Simulation summary

* Ba3V2O7 (I4/mmm): r2SCAN+U atomic volume 14.0 Å³ per atom
* Cu2Ti0.75La0.25In (Fm-3m), random mixed crystal: r2SCAN meta-GGA atomic volume 16.2 Å³ per atom
* Co0.5Ru0.5 (P63/mmc), random mixed crystal: r2SCAN meta-GGA atomic volume 12.2 Å³ per atom
* Y0.25Gd0.75NbO4 (C2/c), random mixed crystal: r2SCAN meta-GGA atomic volume 12.6 Å³ per atom